Simulation summary

crystal, space group, system, method, remark, result
gas-phase dissociative ionization e⁻ + Pd(MeCp)(allyl) → Pd(allyl)⁺ + MeCp + 2 e⁻, -, -, ωB97M-V//ωB97X-D3(BJ), not checked against measurements, minimum energy thermochemically required for the reaction at 0 K 9.31 eV
beta-Ga2O3, C2/m, "In on Ga's site next to Zn on Ga's site, charge 0, spin 1/2, on the Ga site with 4 O at a mean 1.84 Å and the Ga site with 6 O at a mean 2.00 Å, about Cs symmetry, nucleus: In with 6 O at 2.07 to 2.20 Å, part of the defect, 3.7 Å from the atom with the most spin", r2SCAN on HSE06 geometries, -, e²Qq/h of ¹¹⁵In 116 MHz; Voronoi spin population of the atom 0.000 electrons
1L CuYP2S6 (CuInP2S6 prototype), -, "in a form with the mobile ion in the middle plane, moved towards the phosphorus, on the polar form's lattice", DFT-LDA, not checked against measurements, total energy referenced to the polar configuration 110.19 meV per 10-atom cell
bare Ir(111) surface, -, "O atom (in O3Ru; bonded to Ru) of the adsorbed product of the step RuO4 → RuO3* + O*, coverage 0.98 per nm²", RPBE ΔSCF on r2SCAN+rVV10 geometries, not checked against measurements; the product may have lower forms, "O 1s BE shift (after adding the work function of the surface without adsorbates, reference: O attached to Ru in RuO4 vapor) -4.40 eV"
surface dissociation step SiHF2* + * → SiF2* + H* on Si/Ti-terminated Ti5Si3(0001), -, -, RPBE//rev-vdW-DF2, the program warned about an electronic state, "forward barrier E_a,fwd, referenced to the adsorbed reactant 0.62 eV"
TiB2, P6/mmm, Zn migration by the interstitial mechanism, optB86b-vdW on r2SCAN geometries, not checked against measurements; may not be converged with the cell's size, "formation energy of the highest transition state for Zn migration, referenced to bulk Zn 10.55 eV"
"bare, siloxane-bridged (0001) surface of α-quartz SiO2", -, "reaction ZrCl4 → ZrCl3* + Cl* (dissociative adsorption), 1.44 nm² cell", RPBE//r2SCAN+rVV10, not checked against measurements; another bond may react more easily; may be largely strain, final-state energy referenced to the separated reactants 4.85 eV
a shorted capacitor of tetragonal (P4mm) PbZr0.5Ti0.5O3 (001) between O-ended IrO2(101) electrodes, -, "11 cation planes thick, ending in PbO, ordered alloy, rutile IrO2 strained to fit the film, single domain", r2SCAN+rVV10, not checked against measurements; the electrode is strained by up to 5.9%; an interface reacted, out-of-plane polarisation at the film centre normalised to the bulk value 95 %